Computed values

wurtzite AlN (P63mc), Ge on Al's site next to interstitial H, charge 0, Cs symmetry, local vibrational mode: the 2nd highest of 3
functional: RPBE at r2SCAN's lattice
harmonic wavenumber: 1569 1/cm

OH-terminated α-cristobalite SiO2(101) with 4.9 single Si-OH groups per nm², band of the antisymmetric deformation of CH3 bonded to Si (6 modes per cell) at the reacting site before the step O-SiMe3* + AlMe2(OiPr) → O-AlMe(OiPr)* + SiMe4 (earlier: SiMe3(NMe2) binds at O-H and loses NMe2 as HNMe2), simulation cell of 1.6 nm²
functional: rev-vdW-DF2
remark: such values missed their lab check in r2SCAN+rVV10
intensity-weighted centroid of the harmonic frequencies: 1414 1/cm

GaAs(110), with one OH on each top Ga and one H on each top As, gain peak (mostly the O-H stretch of OH bonded to Ga; the higher in wavenumber of 2 such) in the infrared difference spectrum (after less before, reacting groups only, field normal to the surface, 20 cm-1 line width) of the step O-H* + MoO2Cl2 → O-MoO2Cl* + HCl, 1.4 nm² cell
functional: r2SCAN+rVV10
remark: the product may have lower forms
harmonic wavenumber: 3797 1/cm

4H-SiC (P63mc), Be on Si's site next to P on Si's site, 4H polytype, charge 0, C1 symmetry, local vibrational mode: the 2nd highest of 3, mainly a stretch of C-Be, in a phonon gap
functional: HSE06 at r2SCAN's lattice
remark: its lab check passed, but had no case like this
harmonic wavenumber: 713 1/cm

2H-MoS2 (P63/mmc), C on S's site next to W on Mo's site, 2H polytype, at the measured lattice, charge -1, Cs symmetry, local vibrational mode: the highest of 3, mainly a stretch of W-C
functional: DFT-HSE06
harmonic wavenumber: 626 1/cm

hexagonal La2O3 (P-3m1), N on O's site next to Si on La's site, charge -2, at a 6-fold site of O, C1 but nearly Cs symmetry, local vibrational mode: the 2nd highest of 3, mainly a stretch of O-Si
functional: DFT-r2SCAN
remark: its lab check passed, but had no case like this
harmonic wavenumber: 612 1/cm
wavenumber ν̃ in the harmonic approximation (Si-30 replacing Si-28 on the defect's Si site): 606 1/cm
¹⁸O-labelled mode wavenumber in the harmonic approximation (label replacing one ¹⁶O at 1.76 Å from the Si of the defect): 595 1/cm

ZrSiO4 (I4_1/amd, #141), hydrogen–vacancy defect pair (H_i–V_Zr), charge -1, C1 symmetry, local vibrational mode: the 3rd highest of 3, in a phonon gap
functional: RPBE at r2SCAN's lattice
remark: its lab check passed, but had no case like this; may lie within the host's longitudinal optical band
harmonic wavenumber: 697 1/cm

wurtzite ZnO (P6_3mc, #186), silicon–nitrogen defect pair (Si_Zn–N_O), charge +1, Cs symmetry, local vibrational mode: the 9th highest of 10, mostly of atoms other than the defect's Si and N, in a phonon gap
functional: DFT-r2SCAN
remark: its lab check passed, but had no case like this
harmonic wavenumber: 318 1/cm

polar orthorhombic HfO2 (Pca2_1, #29), hydrogen–lanthanum defect pair (H_i–La_Hf), charge -2, C1 symmetry, local vibrational mode: the 3rd highest of 3
functional: PBEsol at r2SCAN's lattice
harmonic wavenumber: 1114 1/cm

hydroxylated α-Al2O3(0001) surface with 15.3 bridging OH groups per nm², band of the skeletal bend at CH bonded to two C and Ru (mixed with the antisymmetric Ru-C stretch of CH bonded to two C and Ru; one mode per cell) at the reacting site after the step O-H* + Ru(EtCp)2 → O-Ru(EtCp)* + EtCpH, simulation cell of 1.4 nm²
functional: r2SCAN+rVV10
remark: such values missed their lab check in r2SCAN+rVV10; the product may have lower forms
harmonic wavenumber: 578 1/cm
harmonic vibrational frequency upon H-to-D isotopic substitution: 511 1/cm

bare Ru(0001), band of the rock of CH3 bonded to C (mixed with the symmetric N-C stretch of CH bonded to two C and N; the 4th highest in wavenumber of 5 such; one mode per cell) at the reacting site after the step SiH3(NiPr2) → SiH3* + NiPr2*, 1.0 nm² cell
functional: rev-vdW-DF2
remark: such values missed their lab check in r2SCAN+rVV10; the product may have lower forms
harmonic wavenumber: 645 1/cm

cubic Y2O3 (Ia-3), Si on Y's site next to a vacancy of O, charge -1, C1 symmetry, local vibrational mode: the 2nd highest of 2
functional: HSE06 at r2SCAN's lattice
remark: its lab check passed, but had no case like this
harmonic wavenumber: 706 1/cm

(2×1)-reconstructed Si(100) surface with each dimer atom capped by a single H, band of the bend of CH bonded to two C and Ru (mixed with the C-C stretch of CH bonded to two C and Ru; the 3rd highest in wavenumber of 5 such; 3 modes per cell) at the reacting site after the step Si-H* + Ru(EtCp)(dmpd) → Si-Ru(EtCp)* + Hdmpd (dmpd = 2,4-dimethylpentadienyl), simulation cell of 1.2 nm²
functional: r2SCAN+rVV10
remark: the product may have lower forms
intensity-weighted centroid of the harmonic frequencies: 1039 1/cm
harmonic vibrational frequency upon H-to-D isotopic substitution: 844 1/cm

ZrHfO4 (Pc, #7), silicon–magnesium defect pair (Si_Hf–Mg_Hf), polar orthorhombic phase, Hf and Zr in alternate (001) planes, charge -2, C1 symmetry, local vibrational mode: the 3rd highest of 3, mostly of atoms other than the defect's Si
functional: RPBE at r2SCAN's lattice
remark: its lab check passed, but had no case like this
harmonic wavenumber: 826 1/cm

Ir(111), with a quarter layer of O in fcc hollows (2×2), band of the bend of CH bonded to two C and Ru (mixed with the C-C stretch of CH bonded to two C and Ru; the 5th highest in wavenumber of 7 such; 7 modes per cell) at the reacting site after the step RuCp2 → C10H9Ru* + H* (RuCp2 dissociates at a C-H bond of a ring), 1.0 nm² cell
functional: rev-vdW-DF2
remark: such values missed their lab check in r2SCAN+rVV10; the product may have lower forms
intensity-weighted centroid of the harmonic frequencies: 1014 1/cm

β-Si3N4(0001) with 6.0 NH2/nm² and 6.0 NH/nm², band of the rock of NH2 bonded to two Si (one mode per cell) at the reacting site after the step N-MoF5* + N2H4 → N-MoF4(NHNH2)* + HF (earlier: MoF6 binds at N-H and loses F as HF; one surface proton had also moved), simulation cell of 1.5 nm²
functional: rev-vdW-DF2
remark: such values missed their lab check in r2SCAN+rVV10; the product may have lower forms; less sure, as it couples to atoms that were held
harmonic wavenumber: 756 1/cm

amorphous InGaZnO4 with 6.9 OH per nm², band of the O-H stretch of hydrogen-bonded OH bonded to two Zn (one mode per cell) at the reacting site after the step O-H* + O-WF5* → (O)2WF4* + HF (earlier: WF6 binds at O-H and loses F as HF), 1.2 nm² cell
functional: rev-vdW-DF2
remark: such values missed their lab check in r2SCAN+rVV10; one small patch, and a learned potential made the glass; the product may have lower forms
harmonic wavenumber: 3465 1/cm

anatase TiO2 (I41/amd), Al on Ti's site next to N on O's site, charge +4, C1 symmetry, local vibrational mode: the highest of 4
functional: DFT-r2SCAN
remark: its lab check passed, but had no case like this; the structure may be metastable in r2SCAN
harmonic wavenumber: 1325 1/cm
harmonic LVM frequency (defect nitrogen as ¹⁵N instead of ¹⁴N): 1300 1/cm

zinc blende InP, oxygen–oxygen defect pair (O_P–O_P), charge +2, C2v symmetry, local vibrational mode: the 4th highest of 6, shared by the defect's O and O
functional: DFT-r2SCAN
remark: the structure may be metastable in r2SCAN
harmonic wavenumber: 381 1/cm
harmonic mode frequency ω (¹⁸O/¹⁸O defect instead of ¹⁶O/¹⁶O): 361 1/cm

pristine Cu(100), band of the antisymmetric Cu-N stretch of N bonded to two C and two Cu (mixed with the skeletal bend at N bonded to two C and two Cu; one mode per cell) at the reacting site after the step SiMe3(NMe2) → SiMe3* + NMe2*, simulation cell of 1.0 nm²
functional: DFT-PBEsol
remark: such values missed their lab check in r2SCAN+rVV10; the product may have lower forms
harmonic wavenumber: 382 1/cm

monoclinic ZrO2 (P2_1/c, #14), yttrium–nitrogen defect pair (Y_Zr–N_O), charge +4, at a 3-fold site of O, C1 symmetry, local vibrational mode: the 3rd highest of 3
functional: HSE06 at r2SCAN's lattice
remark: its lab check passed, but had no case like this; the structure may be metastable in r2SCAN
harmonic wavenumber: 928 1/cm

wurtzite GaN (P63mc), P on N's site next to S on N's site, charge +1, C1 symmetry, local vibrational mode: the 2nd highest of 3, in a phonon gap
functional: DFT-r2SCAN
remark: its lab check passed, but had no case like this
harmonic wavenumber: 483 1/cm

pristine W(110), band of the bend of CH bonded to two C and Ru (mixed with the C-C stretch of CH bonded to two C and Ru; the 3rd highest in wavenumber of 6 such; 2 modes per cell) at the reacting site after the step RuCp2 → Ru(C5H5)* + C5H5*, simulation cell of 1.1 nm²
functional: r2SCAN+rVV10
remark: such values missed their lab check in r2SCAN+rVV10; the product may have lower forms
intensity-weighted centroid of the harmonic frequencies: 1070 1/cm

zinc blende ZnTe, phosphorus–chlorine defect pair (P_Te–Cl_Te), charge 0, Cs symmetry, local vibrational mode: the highest of 9, mainly a stretch of Zn-P
functional: PBEsol at r2SCAN's lattice
vibrational wavenumber in the harmonic approximation using a cell with 64 sites and a single k point: 363 1/cm

zinc blende SiGe (F-43m, #216), oxygen–oxygen defect pair (O_i–O_i), an ordered alloy, charge 0, Cs symmetry, local vibrational mode: the 3rd highest of 7, shared by the defect's O and O
functional: HSE06 at r2SCAN's lattice
vibrational wavenumber in the harmonic approximation using a cell with 64 sites and a single k point: 606 1/cm

hafnon (HfSiO4), nitrogen–lanthanum defect pair (N_O–La_Hf), charge 0, Cs symmetry, local vibrational mode: the only one, mainly a stretch of Si-N, in a phonon gap
functional: DFT-r2SCAN
remark: its lab check passed, but had no case like this
harmonic wavenumber: 831 1/cm
harmonic LVM frequency (defect nitrogen as ¹⁵N instead of ¹⁴N): 810 1/cm
wavenumber ν̃ in the harmonic approximation (Si-30 replacing one Si-28 atom 1.76 Å away from the defect's N): 825 1/cm

Si0.25Ge0.75(001)-2×1:H (termination intact outside the reaction site), band of the symmetric stretch of H bonded to B and Si (mixed with the antisymmetric stretch of H bonded to B and Si; one mode per cell) at the reacting site after the step B2H6(g) → BH3* + BH3(g) (at the two atoms of one dimer (bare Si and bare Si)), simulation cell of 2.5 nm²
functional: r2SCAN+rVV10
remark: the product may have lower forms
harmonic wavenumber: 1715 1/cm
harmonic vibrational frequency upon H-to-D isotopic substitution: 1234 1/cm

MgO(111) with a bridging OH density of 13.1 nm⁻², band of the Hf-O stretch of O bonded to Hf and three Mg (mixed with the Mg-O stretch of O bonded to Hf and three Mg; one mode per cell) at the reacting site after the step O-H* + Hf(NMe2)4 → O-Hf(NMe2)3* + HNMe2, simulation cell of 0.9 nm²
functional: DFT-PBEsol
remark: such values missed their lab check in r2SCAN+rVV10; the product may have lower forms
harmonic wavenumber: 659 1/cm

pristine Al(111), band of the Mo-Cl stretch of Cl bonded to Mo (one mode per cell) at the reacting site after the step MoO2Cl2 → MoOCl2* + O*, simulation cell of 1.1 nm²
functional: r2SCAN+rVV10
remark: such values missed their lab check in r2SCAN+rVV10; the product may have lower forms
harmonic wavenumber: 332 1/cm

cubic In2O3, oxygen–titanium defect pair (O_i–Ti_In), charge +1, C1 symmetry, local vibrational mode: the only one, mainly a stretch of O-O
functional: PBEsol at r2SCAN's lattice
remark: its lab check passed, but had no case like this
harmonic wavenumber: 918 1/cm

bare Mo(110), band of the in-plane vibration of H bonded to three Mo (mixed with the up-and-down vibration of H bonded to three Mo; the higher in wavenumber of 2 such; one mode per cell) at the reacting site after the step N2H4 → NHNH2* + H* (N2H4 dissociates at a bond to H), 1.1 nm² cell
functional: rev-vdW-DF2
remark: such values missed their lab check in r2SCAN+rVV10; the product may have lower forms
harmonic wavenumber: 812 1/cm